Calculated properties

Mo3SSe7V (space group P3m1)
functional: r²SCAN
largest local magnetic moment (spin contribution): 1.167 Bohr magnetons

BaIrLa2 (space group R-3m)
functional: PET-OMat-S (machine-learned potential)
C44: 5.58 GPa
Hill-averaged Poisson ratio: 0.294
v_L (polycrystal): 2.233 km s⁻¹
isotropic aggregate V_S: 1.207 km s⁻¹
θ_D from elastic constants: 116.2 K

Fe5GaIn2 (space group P4/mmm), at 15 GPa
functional: GAM
net spin moment: 1.56 μB per atom

S2Se2VZr (space group P-3m1)
functional: HSE
net spin moment: 0.17 μB per atom

chalcopyrite cadmium tin arsenide (space group I-42d), +3% equibiaxial strain in (001)
functional: PET-OMat-S (machine-learned potential)
E_strain: 9.477 meV atom⁻¹
⟨σ_∥⟩ (tension positive): 1.782 GPa

CdGaGeInN4 (space group I-4), -3% [100] uniaxial strain, lateral dimensions fixed
functional: r²SCAN
m_h* (harmonic average over directions): 0.308 mₑ
E_strain: 9.484 meV atom⁻¹
uniaxial stress (tension positive): -7.400 GPa

Ag2CaS2 (space group P-3m1), at 5 GPa
functional: HSE03
onset of the high-absorption region (α ≥ 10/μm): 3.612 eV
589 nm reflectivity: 22.06 %
index of refraction at 589 nm: 2.758
extinction coefficient k at 589 nm: 0.182
index of refraction at 193 nm: 2.321
extinction coefficient k at 193 nm: 1.855

BaSrNb4O12 (SBN50) (space group P2/m), -1.2% equibiaxial strain in (100)
functional: r²SCAN
unit-cell parameter a: 6.114 angstrom
b: 3.827 angstrom
lattice parameter c: 10.37 angstrom
density ρ: 5.396 g/cm³
mean nearest-neighbour distance: 1.980 angstrom
d_min(Nb–first shell): 1.864 angstrom